Computed values

We ran ωB97M-V/SMD//B3LYP-D4 on the third transition state in the aqueous cleavage of the In-O bond of [In(OH)3-OSi(OH)3]⁻ (a cluster model of a silicate of In) by H3PO4 (3 further explicit waters, etchant at 1 mol/L, a path on which the metal first binds the new group; at this point: In-O breaks) and found that its Wiberg bond index of the In–O bond to the leaving group is 0.06, its intrinsic atomic orbital (IAO) charge on the In center is 1.58 e and its charge of the departing O atom in the intrinsic atomic orbital basis is -0.92 e. When a C_Zr center in HZO (HfZrO₄) [P2₁] (ordered alloy) is calculated with DD-RSH-CAM, the C–O nearest-neighbour bond length for charge +4 is 1.23 Å, the C off-site displacement, q = +4 is 1.17 Å, the C–O nearest-neighbour bond length for charge +3 is 1.26 Å, the C off-site displacement, q = +3 is 1.31 Å, the C–O nearest-neighbour bond length for charge +2 is 1.26 Å and the C off-site displacement, q = +2 is 1.31 Å. When the gas-phase reaction Ta(NEtMe)5 + NH3 → Ta(NH2)(NEtMe)4 + HNEtMe is calculated with transition-state theory on ωB97M-V//PBE0-D3(BJ) (remark: not checked against measurements; the barrier from the reactants' complex may be much higher), the log10 of the pseudo-first-order rate coefficient (s⁻¹) at 200 °C under 100 Pa of the co-reactant is -1.5, the log10 of the pseudo-first-order rate coefficient (s⁻¹) at 300 °C under 100 Pa of the co-reactant is -0.9 and the log10 of the pseudo-first-order rate coefficient (s⁻¹) at 400 °C under 100 Pa of the co-reactant is -0.5. When O on S's site next to W on Mo's site in 2H-MoS2 [P63/mmc] (2H polytype, at the measured lattice, charge 0, Cs symmetry) is calculated with DFT (PBEsol), the oxygen–tungsten bond distance in the defect center is 2.039 Å.